Computed values

A surface N atom (bonded to 2 H and 2 Si; donating an H bond to Cl; 1.0 Å below the adsorbate-free surface's top heavy atom) beside reacted HCl (split into Cl (with no bond to the surface) and H (on N)) on amorphous Si3N4 with 4.3 NH2 and 4.3 NH per nm² (coverage 0.86 per nm²) was studied in r²SCAN ΔSCF on r²SCAN+rVV10 geometries (remark: its lab check passed, but had no case like this; one small patch, and a learned potential made the glass; the surface is metastable, as it has a lower form; other products may be lower), where its core-level N 1s binding energy (from the vacuum level of the adsorbate-free surface, calibrated to one measured line) equals 403.39 eV, its core-level N 1s binding-energy shift (relative to the substrate's own line) equals 2.37 eV, its initial-state part of the N 1s shift (relative to the substrate's own line) equals 1.85 eV and its final-state (screening) part of the N 1s shift (relative to the substrate's own line) equals 0.52 eV.